AgPdBr4 (C2/c)
functional: r2SCAN+rVV10
electron mass (along b): 1.2 m_e
electron mass (at 3° from c): 3.5 m_e
electron mass (at 3° from the normal to the bc plane): 13 m_e

SrZn3Al2 (Cmcm)
functional: DFT-r2SCAN
electrons per atom (filled shells, Zn 3d): 10
band centre from the Fermi level (filled shells, Zn 3d): -8.00 eV
electrons per atom (filled shells, Al 3p): 3.2
band centre from the Fermi level (filled shells, Al 3p): -3.60 eV

C42H24N4 (P-1)
functional: r2SCAN+rVV10
hole mass (along a): 0.64 m_e
hole mass (at 6° from c): 26 m_e

LaY2N3 (C2/m)
functional: DFT-r2SCAN
electron mass (along [101]): 0.22 m_e
electron mass (along b): 0.23 m_e
electron mass (along [10−1]): 0.31 m_e